| compound | symmetry | case | functional | remark | result |
|---|---|---|---|---|---|
| monoclinic hafnium(IV) oxide | P2_1/c, #14 | Ti_Hf, net spin 0 μB at charge 0 and 1 μB at charge -1 | DD-r2SCAN | such barriers missed their lab check, and real ones can be far lower | classical electron capture barrier at charge 0 from the configuration coordinate diagram 0.48 eV; nonradiative electron capture barrier in the Marcus approximation, charge state 0 before capture 0.50 eV |
| HfSiO4 | I41/amd | vacancy of Si, net spin 1 μB at charge -3 and 0 μB at charge -4, in a metastable form at charge -4 | HISS | one charge is never the lowest (negative U); from an extrapolated curve; such barriers missed their lab check, and real ones can be far lower | ΔE_b for hole capture, q = -4 (classical, from potential energy curves along the configuration coordinate) 0.70 eV |
| β-Si3N4 | P63/m | Ir on Si's site, net spin 1 μB at charge -4 and 0 μB at charge -5 | HSE06 | an unsure charge correction; such barriers missed their lab check, and real ones can be far lower | classical electron capture barrier at charge -4 from the configuration coordinate diagram 0.08 eV; nonradiative electron capture barrier in the Marcus approximation, charge state -4 before capture 0.08 eV |
| 4H-SiC | P63mc | C on Si's site next to interstitial H, on the quasi-cubic site of Si, net spin 1 μB at charge 0 and 0 μB at charge -1 | r²SCAN | such barriers missed their lab check, and real ones can be far lower | classical electron capture barrier at charge 0 from the configuration coordinate diagram 0.01 eV; nonradiative electron capture barrier in the Marcus approximation, charge state 0 before capture 0.02 eV; non-radiative hole-capture barrier by Marcus theory, starting from charge state -1 1.14 eV |